First-principles data

orthorhombic Bi₂Al₄O₉ [Pbam, No. 55], temperature: 300 | HSE06 | κL along the highest-κL direction (BTE, HSE06, 300 K): 9.52 W/(m·K) | average isotopically pure lattice thermal conductivity at 300 K (BTE, HSE06): 8.86 W/(m·K) | relative weight of the four-phonon channel in the scattering of phonons that carry heat, from HSE06-based Boltzmann transport at 300 K: 4.3 % | mean free path above which phonons carry half of the heat at 300 K (Boltzmann transport, HSE06): 111.0 nm | κL along a at 300 K (HSE06, BTE): 7.92 W/(m·K) | phononic thermal conductivity κph parallel to the crystallographic b axis at 300 K from the BTE at the HSE06 level: 9.05 W/(m·K)
tetragonal CaCu₂O₄ [I4₁/a, No. 88] | HSE06 | κL along the highest-κL direction (BTE, HSE06, 300 K): 18.65 W/(m·K)